At the r2SCAN+rVV10 level, Fe_Al at the 180° (21-30) domain wall in wurtzite AlN (an IDB* with a kink every 2½ cells, whose step moves those kinks, charge 0, one defect per 82 Å² of wall) shows a shortest bond of Fe (at its best place at the wall) of 1.94 Å, a Bader charge of Fe (at its best place at the wall) of 1.52 e, a magnetic moment of Fe (at its best place at the wall) of 3.87 μB, a shortest bond of Fe (in its preferred domain) of 1.95 Å, a Bader charge of Fe (in its preferred domain) of 1.53 e and a magnetic moment of Fe (in its preferred domain) of 3.88 μB. According to r2SCAN+rVV10, Fe in place of Ti paired with a vacancy of O at the head-to-tail 90° domain wall on (101) in tetragonal PbTiO3 (charge +1, defect at (0.5, 0.5, 0.5) and (0.5, 0.5, 0) of the non-polar parent's cell, one defect per 89 Å² of wall) has a shortest bond of Fe (at its best place at the wall) of 1.82 Å, a Bader charge of Fe (at its best place at the wall) of 1.78 e, a magnetic moment of Fe (at its best place at the wall) of 4.00 μB, a shortest bond of Fe (in its preferred domain) of 1.82 Å, a Bader charge of Fe (in its preferred domain) of 1.79 e and a magnetic moment of Fe (in its preferred domain) of 4.00 μB.